DFT results

monoclinic CaLa2Co2 [No. 10] was studied in OFR2, where its computed band gap equals 0.0 eV.

CsK3H4O4 [P1] was studied in r²SCAN+D3(BJ), where its mean clamped-ion dielectric constant equals 2.475 and its n∞ (orientational average) equals 1.573.

Within HSE, tetragonal Pt2PdAl [No. 127] is found to have an enthalpy of formation of -0.8 eV atom⁻¹.

WC [Fm-3m] (on the lattice of TiC) was studied in r²SCAN (remark: without LO-TO splitting), where its highest phonon wavenumber at q = 0 (without LO–TO splitting) equals 420 cm-1.

hexagonal LaRh2Zn3 [No. 191] ([1-100] axis strained uniaxially by -1%) was studied in GGA-PBEsol, where its density of states N(E) averaged over approximately EF ± 0.2 eV equals 0.531 states/eV per atom, its ΔE vs. the undeformed cell equals 0.341 meV atom⁻¹ and its σ (uniaxial, tension positive) equals -0.744 GPa.

Within rSCAN, cubic CaPdBi [No. 216] (remark: doubtful: it includes the strain energy of another functional's geometry) is found to have an enthalpy of formation of -0.8 eV atom⁻¹.

Within GGA-PBEsol, cubic magnesium oxide [No. 225] ([110] axis strained uniaxially by +1.6%) is found to have a ΔE vs. the undeformed cell of 2.208 meV atom⁻¹ and a σ (uniaxial, tension positive) of 4.662 GPa.

rhombohedral KZn4P3 [No. 166] was studied in HSE12s, where its computed min. direct gap equals 1.414 eV.

Within r²SCAN, rhombohedral Rb2HfI6 [No. 148] is found to have a computed band gap of 2.5 eV.

Within CHGNet 0.3.0 (machine-learned potential), trigonal Au2CrO2 [No. 164] (+0.5% isotropic strain within the (0001) plane) is found to have an atomic volume of 14 A^3/atom.

CdZn2SSe2 [I-4m2] (on the lattice of MgZn2SSe2) was studied in GGA-PBEsol, where its computed band gap equals 1.1 eV.

rhombohedral Na3ZnF6 [No. 146] was studied in r²SCAN, where its density equals 3.247 g/cm³, its mean distance to the closest neighbouring atom equals 2.032 angstrom, its a equals 5.557 angstrom, its unit-cell parameter c equals 14.25 angstrom and its mean bond length between the Zn site and its 6 nearest neighbours equals 1.944 angstrom.

Within GGA-PBEsol, Sc2MnIr2Sn [P-3m1] is found to have a transverse elastic wave velocity in the polycrystal of 2.020 km/s and a Debye temperature (elastic) of 264.8 K.

Within r²SCAN, tetragonal Ga4P2AsSb [No. 115] is found to have a directional harmonic mean hole mass ⟨1/mh*⟩⁻¹ of 0.153 m_e, a modulus of rigidity (Hill average) of 46.95 GPa, a polycrystalline Young's modulus (Hill) of 116.0 GPa, a C11 of 144.0 GPa and a C12 of 24.05 GPa.

cubic PdSn2 [No. 225] ([001] axis strained uniaxially by -1.5%) was studied in revTPSS, where its density of states N(E) averaged over approximately EF ± 0.2 eV equals 0.388 states/eV per atom, its average electron speed at the Fermi level equals 9.555 10⁵ m/s, its ΔE vs. the undeformed cell equals 0.862 meV atom⁻¹ and its σ (uniaxial, tension positive) equals -0.795 GPa.

Within DD-RSH-CAM, tetragonal NaScGeO4 [No. 82] is found to have a computed min. direct gap of 8.189 eV.

Within MACE-MPA-0 (machine-learned potential), HfCoP [P-6m2] is found to have a B0 of 169 GPa.

Within optB86b-vdW, TiNiCuAl [F-43m] (-1% biaxial strain in the (001) plane) is found to have a density of states N(E) averaged over approximately EF ± 0.2 eV of 0.516 states/eV per atom, an average electron speed at the Fermi level of 3.093 10⁵ m/s, a ΔE vs. the undeformed cell of 1.262 meV atom⁻¹ and an avg. in-plane stress (+ = tension) of -1.444 GPa.

monoclinic Zn2HfO4 [No. 12] was studied in r²SCAN+D3(BJ)-ATM, where its static relative permittivity equals 15.

orthorhombic GdPd2In [No. 71] was studied in GGA-PBEsol, where its magnetic moment per atom equals 1.8 μ_B/atom.

cubic NaLaRuH6 [No. 216] was studied in LDA, where its directional harmonic mean hole mass ⟨1/mh*⟩⁻¹ equals 2.855 m_e.

Within GGA-PBEsol, hexagonal TiSn [No. 191] is found to have a density of states N(E) averaged over approximately EF ± 0.2 eV of 1.095 states/eV per atom, a DOS spin polarization near EF of -10.47 %, a maximum local spin moment of 0.104 μB, a free-carrier plasma energy averaged over all directions of 3.327 eV, an ωp (basal plane) of 3.712 eV and a Drude plasma frequency for light polarized along c of 2.377 eV.

Ba4SeTe3 [Cmmm] was studied in LDA, where its atomic volume equals 39 A^3/atom.

L12 TiPd3 [Pm-3m] (+3% uniaxial strain along [111]) was studied in AM05, where its lowest ω_opt(Γ) (< 0 if imaginary) equals 126.5 cm-1.